Formula	Space group	System	Functional	Result
ordered Ba0.5Sr0.5TiO3	Pm	+3% [100] uniaxial strain	PBE	d_max from Ti to its first coordination shell 2.328 Å; strain averaged over the two transverse directions -1.005 %
C6 Hf3 Nb1 Ti2	C2/m	(001) plane strained biaxially by +0.5%	PBE	d_max from Ti to its first coordination shell 2.247 Å; εzz (z normal to the (001) plane) -0.267 %
TiMo2	Fmmm	+1% biaxial strain in the (010) plane	PBEsol	d_max from Ti to its first coordination shell 2.734 Å; εzz (z normal to the (010) plane) -1.016 %
N7 Ti4 Zr3	Immm	(100) plane strained biaxially by -2%	PBE	d_max from Ti to its first coordination shell 2.205 Å; εzz (z normal to the (100) plane) 1.294 %
Mn1 Se4 Sr1 Ti1	Imma	(001) plane strained biaxially by +3%	PBEsol	d_max from Ti to its first coordination shell 2.674 Å; εzz (z normal to the (001) plane) -3.003 %
Ti1 W4	C2/m	-1.5% [010] uniaxial strain	PBE	d_max from Ti to its first coordination shell 2.791 Å; strain averaged over the two transverse directions 0.493 %
Ge1 Ni1 Si1 Ti1	Pm	(001) plane strained biaxially by -0.8%	PBEsol	d_max from Ti to its first coordination shell 3.207 Å; εzz (z normal to the (001) plane) 0.800 %
O5 Ti1 W1	Pmm2	-	r2SCAN	d_max from Ti to its first coordination shell 1.802 Å
ordered Hf0.5Zr0.25Ti0.25O2	Pmm2	under 1.5 GPa	r2SCAN	d_max from Ti to its first coordination shell 1.965 Å; ΔV/V0 -0.851 %
O8 Ti3 W1	P2/m	under 5 GPa	PBEsol	d_max from Ti to its first coordination shell 1.988 Å; ΔV/V0 -2.011 %
Si4 Ti3 W1	Pmm2	-4.5% [001] uniaxial strain	PBE	d_max from Ti to its first coordination shell 3.110 Å; strain averaged over the two transverse directions 1.679 %
titanium(IV) oxide(B)	C2/m	+1% [010] uniaxial strain	PBE	d_max from Ti to its first coordination shell 2.154 Å; strain averaged over the two transverse directions -0.306 %